| Formula | Space group | Case | Method | Remark | ¹⁷⁷Hf A-tensor eigenvalue of smallest magnitude [MHz] | Intermediate-magnitude principal value of the ¹⁷⁷Hf hyperfine tensor [MHz] | ¹⁷⁷Hf A-tensor eigenvalue of largest magnitude [MHz] |
|---|---|---|---|---|---|---|---|
| polar orthorhombic hafnia | Pca21, no. 29 | Zr at the Hf position, charge -1, spin 1/2, about C1 symmetry, nucleus: Hf with 7 O at 2.06 to 2.22 Å, 3.51 Å from the atom with the most spin | HSE | hardly checked against measurements for such a metal; the electron may be partly the host's own; the isotropic part lacks core polarization | 23.4 | 25.2 | 25.9 |